At the G0W0@ωB97X-D3(BJ)//ωB97X-D3(BJ) level, gaseous C2H6 (name: ethane) (remark: not checked against measurements) shows a BE of occupied level 4 (levels counted from the highest, degeneracies grouped) of 20.8 eV and a BE of occupied level 5 (levels counted from the highest, degeneracies grouped) of 24.5 eV.